A Ga dopant on a Sn site (Ga_Sn) in YRh2Sn (space group I4/mmm) (1 out of 8) was studied in r2SCAN+SOC, where its substitution energy equals 0.04 eV.

A H dopant on a Li site (H_Li) in ferroelectric lithium niobate (space group R3c) (1 out of 14) was studied in WC (remark: doubtful: it includes the strain energy of another functional's geometry), where its substitution energy equals 2.41 eV.